Calculated properties

Task: estimate the r²SCAN+rVV10 result for Hf2Hg (I4/mmm, #139).
Answer: computed band gap 0.00 eV

Q: What does r²SCAN+rVV10 give for a (123)-oriented surface of Rb2Zn3SiP4 (Ibam, #72)?
A: The surface energy is 0.53 J/m².

Q: What does Meep, on r²SCAN+U with the gap of HSE06 give for CrTiTaO6 (P42nm, #102)?
A: The wire-grid extinction ratio at 365 nm is 0.4 dB and the wire-grid transmittance at 365 nm is 96 %.

Q: What does r²SCAN give for HoRuSi (Pnma) (remark: 4f moments left out)?
A: The net magnetic moment is 0.00 μB per atom.

Q: What does r²SCAN give for Y2CSe (R-3m, #166)?
A: The free path beyond which half of the heat is carried at 300 K by the Boltzmann equation in r2SCAN is 23.7 nm, the share of the heat-carrying phonons' scattering that is by four-phonon collisions at 300 K by the Boltzmann equation in r2SCAN is 7.4 % and the rise in the lattice thermal conductivity in r2SCAN at 300 K with one isotope of each element is 4.0 %.

Task: estimate the r²SCAN+U result for Mg2NiNb2O8 (C2/c, #15).
Answer: bulk modulus 157 GPa

Q: What does GGA-PBEsol give for B19 WIr (Pmma, #51)?
A: The formation energy is -0.32 eV per atom.

Task: estimate the scattering in proportion to the density of states in r²SCAN with spin-orbit coupling result for FeSi-type ruthenium monosilicide (temperature: 600).
Answer: Seebeck coefficient without doping at 600 K, with scattering in proportion to the density of states 66 μV/K

Q: What does r²SCAN give for Nd2Mn3FeSi4 (P-4m2) (remark: 4f levels left out)?
A: The computed band gap is 0.00 eV.

Q: What does r²SCAN+rVV10 give for AgMgInSe3 (Cm, #8)?
A: The volume is 27.1 Å³ per atom.

Q: What does r²SCAN+rVV10 give for BiInS3 (Pnma, #62)?
A: The shear modulus is 20 GPa and the Young's modulus is 53 GPa.

Q: What does G0W0@r²SCAN give for LiGaS2 (lithium gallium sulfide) (Pna21, #33) (start: r²SCAN)?
A: The least direct gap by G0W0 from r2SCAN is 4.90 eV and the excess of the least direct gap over the band gap by G0W0 from r2SCAN is 0.00 eV.
When it is measured, the band gap is 4.15 eV.

Task: estimate the r²SCAN result for La3InO6 (Cmc21, #36).
Answer: shear modulus 45 GPa and Young's modulus 121 GPa

Task: estimate the Boltzmann equation in r²SCAN+U, with Sr's mass set to 54.9 result for ordered Sr0.25Ca0.75O (C2/m, #12) (temperature: 300, grain: 20, mass of: Sr, mass: 54.9).
Answer: share of the lattice thermal conductivity that is tunnelling between modes at 300 K by the Boltzmann equation in r2SCAN+U, with one element's mass changed 4.11 %, share of the heat-carrying phonons' scattering that is by four-phonon collisions at 300 K by the Boltzmann equation in r2SCAN+U, with one element's mass changed 9.4 %, free path beyond which half of the heat is carried at 300 K by the Boltzmann equation in r2SCAN+U, with one element's mass changed 25.9 nm, lattice thermal conductivity along a at 300 K by the Boltzmann equation in r2SCAN+U, with one element's mass changed 10.02 W/(m K), lattice thermal conductivity along b at 300 K by the Boltzmann equation in r2SCAN+U, with one element's mass changed 11.75 W/(m K) and lattice thermal conductivity along c at 300 K by the Boltzmann equation in r2SCAN+U, with one element's mass changed 9.06 W/(m K)

Task: estimate the r²SCAN result for the (102) surface of Fe3AlSi2 (P4/mmm) (no spin).
Answer: surface energy 2.76 J/m²

Q: What does HSE give for Mg2OTe (Pmmn, #59)?
A: The formation energy is -1.78 eV per atom.